{"formula": "Li3O4Sb", "sg": "I4/mmm", "xc": "DFT-PBEsol", "formation energy per atom [eV per atom]": -1.85}
{"formula": "Ru2S2SeSn", "sg": "Pc", "xc": "PET-MAD-S 1.6 (machine-learned potential)", "formation energy per atom [eV per atom]": -0.46}